Calculated properties

With PET-OMAD-S (machine-learned potential), we obtain for ordered Mg0.5Zn0.5O in No. 65 (remark: without LO-TO splitting) a top optical phonon of 584 cm⁻¹.